Simulation summary

Within r²SCAN, Mo segregated at the Σ7 (321)[-111] symmetric tilt grain boundary in fcc Rh (one solute atom per 0.81 nm²) (remark: not checked against measurements; the host has moments that may be an artifact) is found to have a solute energy at the most stable free-surface site on either side of the fracture, relative to substitutional solution in bulk Rh (negative = segregates) of -0.25 eV.